Simulation summary

[DSH] B1 Be2 F1 O3 (No. 167), H_O defect, 1 in 18 (remark: doubtful): computed widest gap in the density of states around EF = 4.666 eV
[B1WC] InGa4Al3P8 (P-4m2), neutral In-on-Al antisite (site 2 of 2), 32-atom cell: computed widest gap in the density of states around EF = 2.201 eV, computed electronic gap between occupied and empty levels = 2.201 eV
[r²SCAN] TiRu3Al2 (Cmmm): formation enthalpy = -0.80 eV/atom
[PBEsol] As2 La1 Ni1 (No. 129), (100) face, 4.0 Å film: γ_surf = 0.93 J/m^2
[r²SCAN+rVV10] Cr1 F6 Na1 (No. 225), (001) face, 8.1 Å film: largest local spin magnetic moment μ_spin = 0.876 Bohr magnetons
[r²SCAN+rVV10] BaNi3P2 (C2/m), (100) surface, 19.8 Å film: mean density of states in a window of roughly ±0.2 eV centred on EF = 0.683 states/eV per atom
[HSE06] Li1 Se2 Tl1 Zn1 (No. 156), S_Se defect (next to 1 Li and 3 Zn), 1 in 12: computed widest gap in the density of states around EF = 1.448 eV, computed electronic gap between occupied and empty levels = 1.448 eV
[r²SCAN] Au4 Mg3 Y2 (No. 164), (0001) face, 9.5 Å film: mean density of states in a window of roughly ±0.2 eV centred on EF = 0.529 states/eV per atom